Simulation summary

r2SCAN+rVV10 run on MoPdS6Ti (Cm, monoclinic) finished: DOS near E_F (about ±0.2 eV) = 0.176 states/eV per atom
PBEsol run on AgS (C2/c), (010) surface, 6.4 Å film finished: DOS near E_F (about ±0.2 eV) = 0.909 states/eV per atom
PBEsol run on HfO4W (Cmmm, orthorhombic), (010)-oriented surface, 10.4 Å thin film finished: DOS near E_F (about ±0.2 eV) = 0.681 states/eV per atom
PBE run on As2CoFe (Pmn21, orthorhombic), (010)-oriented surface, 10.4 Å thin film (remark: doubtful) finished: DOS near E_F (about ±0.2 eV) = 0.953 states/eV per atom
PBEsol run on Au4HfZr (C2/m, monoclinic) finished: DOS near E_F (about ±0.2 eV) = 0.487 states/eV per atom
PBEsol run on AlMn2Zn (P4/mmm, tetragonal), (110)-oriented surface, 7.7 Å thin film finished: DOS near E_F (about ±0.2 eV) = 0.888 states/eV per atom, DOS spin polarization near E_F = -35.78 %, maximum spin magnetic moment on a single atom = 3.226 Bohr magnetons
PBE run on GeNi2Si (Pmn21, orthorhombic), (100)-oriented surface, 6.7 Å thin film finished: DOS near E_F (about ±0.2 eV) = 0.428 states/eV per atom
PBEsol run on TaAl12 (Im-3), (001) surface, 7.7 Å film finished: DOS near E_F (about ±0.2 eV) = 0.404 states/eV per atom
PBE+D3(BJ) run on InSbTe3 (C2/m, monoclinic), 2D sheet, 2 ML (remark: doubtful) finished: DOS near E_F (about ±0.2 eV) = 0.127 states/eV per atom
PBEsol run on dicalcium cuprate (Immm, orthorhombic), (001)-oriented surface, 12.0 Å thin film (remark: doubtful) finished: DOS near E_F (about ±0.2 eV) = 0.112 states/eV per atom
PBEsol run on GeNiPd (P4/nmm, tetragonal), (001)-oriented surface, 12.4 Å thin film finished: DOS near E_F (about ±0.2 eV) = 0.193 states/eV per atom
PBEsol run on AuCuSn2 (Pnnm), (001) surface, 6.4 Å film finished: DOS near E_F (about ±0.2 eV) = 0.660 states/eV per atom